Simulation summary

Within PET-OMAD-S (machine-learned potential), ordered Sn0.875Si0.125 (space group P3m1) (under biaxial strain of +1.5% in the (10-10) plane) is found to have a cell volume per atom of 33 Å^3/atom.
Within DFT-PBEsol, Fe7CoPdNi5 (space group P4mm) (-1.5% biaxial strain in the (001) plane) is found to have a cell volume per atom of 11 Å^3/atom.